Within DFT (r2SCAN), Lu2Pd (space group I4/mmm) is found to have a crystallographic density Dx of 10.68 g cm⁻³, a formation energy with respect to competing phases of 80 meV/atom, a crystal binding energy relative to isolated atoms of 4.83 eV/atom and an electronic density of states at the Fermi level N(EF) of 0.77 per eV per atom.
Within r2SCAN+rVV10, Ta3SnB (space group Cmcm) is found to have a crystallographic density Dx of 13.95 g cm⁻³, a formation energy with respect to competing phases of 136 meV/atom, a crystal binding energy relative to isolated atoms of 7.24 eV/atom and an electronic density of states at the Fermi level N(EF) of 0.43 per eV per atom.
ZrIrSn (space group P-62m) was studied in DFT (r2SCAN), where its crystallographic density Dx equals 11.55 g cm⁻³, its formation energy with respect to competing phases equals 18 meV/atom, its crystal binding energy relative to isolated atoms equals 6.17 eV/atom and its electronic density of states at the Fermi level N(EF) equals 0.15 per eV per atom.
Within r2SCAN+rVV10, PbSiO4 (space group Cmcm) is found to have a crystallographic density Dx of 6.56 g cm⁻³ and a crystal binding energy relative to isolated atoms of 5.16 eV/atom.
Hg2CdZnS4 (space group I-4) was studied in r2SCAN+rVV10, where its crystallographic density Dx equals 6.19 g cm⁻³, its formation energy with respect to competing phases equals 28 meV/atom and its crystal binding energy relative to isolated atoms equals 2.63 eV/atom.
Within DFT (r2SCAN), CaNi3Cu2 (space group P6/mmm) is found to have a crystallographic density Dx of 6.90 g cm⁻³, a formation energy with respect to competing phases of 11 meV/atom, a crystal binding energy relative to isolated atoms of 4.06 eV/atom and an electronic density of states at the Fermi level N(EF) of 0.71 per eV per atom.
Within DFT (r2SCAN), K2CdO2 (space group I4/mmm) is found to have a crystallographic density Dx of 3.49 g cm⁻³, a formation energy with respect to competing phases of 54 meV/atom and a crystal binding energy relative to isolated atoms of 2.93 eV/atom.
KNa2VO4 (space group I-42m) was studied in DFT (PBEsol), where its crystallographic density Dx equals 2.78 g cm⁻³.
Within DFT (r2SCAN), ErOs2 (space group Fd-3m) is found to have a crystallographic density Dx of 17.25 g cm⁻³ and an electronic density of states at the Fermi level N(EF) of 1.01 per eV per atom.
Ga3AlO6 (space group R3) was studied in DFT (r2SCAN), where its crystallographic density Dx equals 5.90 g cm⁻³, its formation energy with respect to competing phases equals 18 meV/atom and its crystal binding energy relative to isolated atoms equals 5.29 eV/atom.
Within r2SCAN+rVV10, CrB-type YbSi is found to have a crystallographic density Dx of 7.77 g cm⁻³, a formation energy with respect to competing phases of -41 meV/atom, a crystal binding energy relative to isolated atoms of 4.29 eV/atom and an electronic density of states at the Fermi level N(EF) of 1.03 per eV per atom. Experiment gives YbSi (Cmcm) a density of 8.169 g/cm³ (X-ray).
CaTe (space group P63/mmc) was studied in DFT (r2SCAN), where its crystallographic density Dx equals 4.24 g cm⁻³, its formation energy with respect to competing phases equals 40 meV/atom and its crystal binding energy relative to isolated atoms equals 4.06 eV/atom. Experiment gives CaTe (B1, Fm-3m) a density of 4.33 g/cm³. Experiment gives CaTe (Fm-3m) a cohesive energy of 662 kJ/mol (heats of formation).
Within DFT (r2SCAN), Ca2SbBr (space group Fm-3m) is found to have a crystallographic density Dx of 4.12 g cm⁻³.
Hf4Zn2C3 (space group R-3m) was studied in DFT (PBEsol), where its crystallographic density Dx equals 11.44 g cm⁻³ and its electronic density of states at the Fermi level N(EF) equals 0.37 per eV per atom.
Within DFT (r2SCAN), SrCaSiS4 (space group Pnma) is found to have a crystallographic density Dx of 2.54 g cm⁻³ and a crystal binding energy relative to isolated atoms of 4.70 eV/atom.
NaAlS2 (space group P3m1) was studied in r2SCAN+rVV10, where its crystallographic density Dx equals 2.24 g cm⁻³ and its crystal binding energy relative to isolated atoms equals 3.91 eV/atom.